With DFT-r2SCAN, we obtain for intermetallic Ag₂GaSn [P4/mmm, no. 123] a mean Ag Bader volume of 18.9 Å3, a mean Ga Bader volume of 17.8 Å3 and a mean Sn Bader volume of 21.8 Å3.